Calculated properties

α-cristobalite SiO2(101) with 4.9 single silanols per nm², etch step (*NH)(*O)2SiF + HF(g) + HF(g) → (*O)2SiF2···*NH2 + HF(g) (HF adding across the Si-N back bond, with a second HF as the proton's relay; NH in place of one of the site's O neighbours), 1.63 nm² cell | rev-vdW-DF2//r2SCAN+rVV10 (remark: r2SCAN+rVV10 missed its lab check on barriers; a better way to the gas may need less) | overall barrier height with desorption, max(Ej − Ei) for state j after state i: 0.80 eV
Mo(110) with 3.6 Br per nm² on its terrace, etch step *MoBr3 + *Br → MoBr4(g) (the Mo is an adatom, and takes Br from the terrace), 1.12 nm² cell | r2SCAN+rVV10 (remark: not checked against measurements; the open-shell product is less sure) | overall barrier height with desorption, max(Ej − Ei) for state j after state i: 6.58 eV
Cl-terminated m-HfO₂(1̄11) (9.2 Cl nm⁻²), ligand transfer Cl* + Zn(C2H5)2 → C2H5* + ZnCl(C2H5), which hands C2H5 to a top Hf atom (originally bonded to 4 O and 3 Cl), 1.31 nm² cell | rev-vdW-DF2//r2SCAN+rVV10 (remark: r2SCAN+rVV10 missed its lab check on barriers; a lower path may exist; includes the strain of a crowded layer; the product has a lower form; the products lie above the transition state; the saddle covers only part of the step) | overall barrier height with desorption, max(Ej − Ei) for state j after state i: 1.29 eV
diffusion of subsurface N toward the Ir(111) surface, 1.7 N atoms/nm², from its most stable site up to 2.15 Å deep to that on the surface | RPBE on rescaled rev-vdW-DF2 geometries | overall classical barrier height (ZPE excluded): 0.07 eV
diffusion of subsurface C toward the Ru(0001) surface, 1.7 C atoms/nm², from its most stable site up to 2.15 Å deep to that on the surface | rev-vdW-DF2 | overall classical barrier height (ZPE excluded): 0.44 eV | zero-point energy correction to the barrier: -0.01 eV | prefactor of the rate constant at 300 °C: 7.1e+12 s⁻¹